reaction RuCp2* + O* → Ru(cyclo[CCHCHCHCH])(Cp)* + OH* on Ru(10-11) / r2SCAN+rVV10//rev-vdW-DF2 (remark: this method puts whole depositions too far uphill) / reaction energy relative to isolated adsorbed species, without coadsorbate interactions: -2.58 eV
ZnCl(a) → Zn(a) + Cl(a) dissociation step on the Mo(110) facet / optB88-vdW//rev-vdW-DF2 (remark: this method puts whole depositions too far uphill) / reaction energy relative to isolated adsorbed species, without coadsorbate interactions: -0.59 eV